Computed values

trigonal NiAgIn3 (P3m1), (11-20) facet, d_slab = 4.6 Å by GGA-PBEsol (remark: doubtful: it includes the strain energy of another functional's geometry) => surface energy γ 0.80 J m-2
orthorhombic Nb2WCN2 (Amm2), (010) facet, d_slab = 4.4 Å by GGA-PBE (remark: doubtful: it includes the strain energy of another functional's geometry) => surface energy γ 2.96 J m-2
tetragonal ordered Mg0.2Hg0.8S (I-4m2), (100) facet, d_slab = 8.3 Å by MACE-MPA-0 (machine-learned potential) => surface energy γ 0.21 J m-2
ZnSiN2 (P3m1), (11-20) surface, 7.6 Å film by GGA-PBEsol => surface energy γ 1.21 J m-2
orthorhombic Ba3P4 (Fdd2), (010) facet, d_slab = 4.6 Å by PBE+D4 (remark: doubtful: it includes the strain energy of another functional's geometry) => surface energy γ 0.56 J m-2
monoclinic W2Mo5 (C2/m), (100) facet, d_slab = 14.0 Å by DFT-LDA (remark: doubtful: it includes the strain energy of another functional's geometry) => surface energy γ 3.92 J m-2
InGa5P6 (Cm), (010) surface, 11.7 Å film by r²SCAN (remark: doubtful: it includes the strain energy of another functional's geometry) => surface energy γ 0.87 J m-2
BN (F-43m), (110) surface, 12.8 Å film by GGA-PBEsol (remark: doubtful: it includes the strain energy of another functional's geometry) => surface energy γ 3.13 J m-2
orthorhombic PtNiSi2 (Pmc2_1), (010) facet, d_slab = 11.7 Å by GGA-PBEsol (remark: doubtful: it includes the strain energy of another functional's geometry) => surface energy γ 2.31 J m-2
monoclinic TaAs2 (C2/m), (100) facet, d_slab = 8.1 Å by GGA-PBEsol => surface energy γ 1.70 J m-2
trigonal CuAl3 (P-3m1), (10-10) facet, d_slab = 9.7 Å by GGA-PBE (remark: doubtful: it includes the strain energy of another functional's geometry) => surface energy γ 0.63 J m-2
tetragonal CaCo2P2 (I4/mmm), (100) facet, d_slab = 3.9 Å by PET-OMat-S (machine-learned potential) => surface energy γ 1.27 J m-2
wurtzite-derived MgGeN2, (100) facet, d_slab = 5.6 Å by DFT-LDA (remark: doubtful: it includes the strain energy of another functional's geometry) => surface energy γ 1.81 J m-2
tetragonal Be2Cd3S4Te (I-4m2), (100) facet, d_slab = 5.8 Å by GGA-PBEsol => surface energy γ 0.41 J m-2
ε-Bi2O3, (001) facet, d_slab = 8.4 Å by GGA-PBE (remark: doubtful: it includes the strain energy of another functional's geometry) => surface energy γ 0.86 J m-2
Fe (Fm-3m), (111) surface, 17.7 Å film by GGA-PBE (remark: doubtful: it includes the strain energy of another functional's geometry) => surface energy γ 2.73 J m-2; vs measured: Fe (Im-3m): mean surface energy 2.1 J/m² (generally measured just below the melting point)
Zr2AlC MAX phase (P6_3/mmc), (11-20) facet, d_slab = 6.5 Å by DFT-LDA => surface energy γ 2.22 J m-2
orthorhombic W2Mo (Fmmm), (001) facet, d_slab = 20.0 Å by PW91 => surface energy γ 3.08 J m-2
tetragonal ordered In0.75Ga0.25Te (I-42m), (100) facet, d_slab = 4.1 Å by GGA-PBE (remark: doubtful: it includes the strain energy of another functional's geometry) => surface energy γ 0.16 J m-2
anatase-type ZrO2 (I41/amd), (100) surface, 4.0 Å film by GGA-PBE => surface energy γ 0.75 J m-2; vs measured: ZrO2 (phase not stated): mean surface energy 0.6 J/m²
hexagonal ordered Mg0.5Zn0.5O (P-6m2), (11-20) facet, d_slab = 7.0 Å by GGA-PBE => surface energy γ 1.04 J m-2
monoclinic AuCu5 (P2/m), (001) facet, d_slab = 19.3 Å by EAM (force field) => surface energy γ 1.31 J m-2
TiTaC2 (R-3m), (11-20) surface, 6.2 Å film by GGA-PBEsol => surface energy γ 3.92 J m-2
monoclinic Nb2S5 (C2), (100) facet, d_slab = 15.6 Å by PET-OMat-S (machine-learned potential) => surface energy γ 0.11 J m-2